First-principles data

Formula & Symmetry & Theory & Result \\
\hline
Rb2Sr2(CO3)3 & I213 & r²SCAN & field gradient Vzz (Rb) -1.68 ×10²¹ V/m²; field gradient's asymmetry (Rb) 0.00; quadrupole coupling size (Rb) 5.43 MHz; highest NQR line (Rb) 2.71 MHz; field gradient Vzz (Sr) 5.86 ×10²¹ V/m²; field gradient's asymmetry (Sr) 0.00 \\
Tl$_2$HfO$_3$ & P2$_1$/m & r²SCAN+rVV10 & field gradient Vzz (Hf) 23.7 ×10²¹ V/m²; field gradient's asymmetry (Hf) 0.06; quadrupole coupling size (Hf) 1929 MHz; highest NQR line (Hf) 413 MHz \\
Hf$_2$WB$_6$ & P6/mmm & r²SCAN & field gradient Vzz (Hf) 9.84 ×10²¹ V/m²; field gradient's asymmetry (Hf) 0.00; quadrupole coupling size (Hf) 802 MHz; highest NQR line (Hf) 172 MHz; field gradient Vzz (W) 4.41 ×10²¹ V/m²; field gradient's asymmetry (W) 0.00 \\
Zr$_4$Cu$_2$C & Fd-3m & r²SCAN & field gradient Vzz (Cu) -1.08 ×10²¹ V/m²; field gradient's asymmetry (Cu) 0.00; quadrupole coupling size (Cu) 5.73 MHz; highest NQR line (Cu) 2.87 MHz; field gradient Vzz (C) 0.00 ×10²¹ V/m² \\